Simulation summary

Calculations on a 6-layer stack of BN in Ab Bc Ca Ab Bc Ab stacking (sites lettered from the bottom, anions in capitals) with DFT (LDA) (remark: not checked against measurements) yield a mean on-site electrostatic potential of layer 2 with respect to that of layer 1 (layers labeled from the bottom) of 163.4 mV, a mean on-site electrostatic potential of layer 3 with respect to that of layer 2 (layers labeled from the bottom) of 147.8 mV, a mean on-site electrostatic potential of layer 4 with respect to that of layer 3 (layers labeled from the bottom) of 147.8 mV, a mean on-site electrostatic potential of layer 5 with respect to that of layer 4 (layers labeled from the bottom) of 141.6 mV and a mean on-site electrostatic potential of layer 6 with respect to that of layer 5 (layers labeled from the bottom) of -157.4 mV.
Calculations on a 5-layer stack of H-MoTe2 in AbA CaC BcB CaC AbA stacking (stacking listed bottom to top, anions in uppercase) with optB86b-vdW (remark: not checked against measurements) yield a mean on-site electrostatic potential of layer 2 with respect to that of layer 1 (layers labeled from the bottom) of 63.6 mV, a mean on-site electrostatic potential of layer 3 with respect to that of layer 2 (layers labeled from the bottom) of 54.2 mV, a mean on-site electrostatic potential of layer 4 with respect to that of layer 3 (layers labeled from the bottom) of -54.2 mV and a mean on-site electrostatic potential of layer 5 with respect to that of layer 4 (layers labeled from the bottom) of -63.6 mV.
Calculations on MoS₂ (6L, AbA-BcB-AbA-BcB-CaC-BcB) (stacking listed bottom to top, anions in uppercase) with DFT (LDA) (remark: not checked against measurements) yield a mean on-site electrostatic potential of layer 2 with respect to that of layer 1 (layers labeled from the bottom) of -66.7 mV, a mean on-site electrostatic potential of layer 3 with respect to that of layer 2 (layers labeled from the bottom) of 78.3 mV, a mean on-site electrostatic potential of layer 4 with respect to that of layer 3 (layers labeled from the bottom) of -80.8 mV, a mean on-site electrostatic potential of layer 5 with respect to that of layer 4 (layers labeled from the bottom) of -79.8 mV and a mean on-site electrostatic potential of layer 6 with respect to that of layer 5 (layers labeled from the bottom) of 66.6 mV.
Calculations on a 4-layer stack of GaS in AbbA CaaC AbbA BccB stacking (sites lettered from the bottom, anions in capitals) with r2SCAN+rVV10 (remark: not checked against measurements) yield a mean on-site electrostatic potential of layer 2 with respect to that of layer 1 (layers labeled from the bottom) of 17.4 mV, a net electron transfer from layer 1 to the overlying layer 2 of -0.55 ×10¹² cm⁻², a mean on-site electrostatic potential of layer 3 with respect to that of layer 2 (layers labeled from the bottom) of -11.0 mV, a net electron transfer from layer 2 to the overlying layer 3 of 0.53 ×10¹² cm⁻², a mean on-site electrostatic potential of layer 4 with respect to that of layer 3 (layers labeled from the bottom) of -16.8 mV and a net electron transfer from layer 3 to the overlying layer 4 of 0.54 ×10¹² cm⁻².